Calculations on niobium oxyphosphate (NbPO5) (#129) (under biaxial strain of -0.8% in the (100) plane) with r2SCAN meta-GGA yield a computed direct band gap of 4.039 eV.

Calculations on K2Ca2AsP (#115) with HSEsol+SOC yield a computed direct band gap of 1.938 eV.

Calculations on Mg3BiClI2 (#6) with B1WC yield a computed direct band gap of 1.445 eV.

With DFT (PBEsol), we obtain for gold(I) sulfide (Au2S) (#224) (+0.8% uniaxial deformation along [111]) a computed direct band gap of 1.946 eV.

With DFT-LDA, we obtain for Ga2Al4P5As (#156) a computed direct band gap of 1.596 eV.

Calculations on CsRbK2I4 (#10) with B1WC yield a computed direct band gap of 4.844 eV.

With vdW-DF2, we obtain for Mg3ZnO4 (#47) (-1% uniaxial deformation along [010]) a computed direct band gap of 3.915 eV.

With rSCAN, we obtain for chalcopyrite zinc germanium phosphide ((110) biaxial strain, ε∥ = +1%, ε⊥ = 0) a computed direct band gap of 1.702 eV. Experimentally, unstrained ZnGeP2 (I-42d) has a smallest direct gap of 2.39 eV (300 K, reflectance spectra).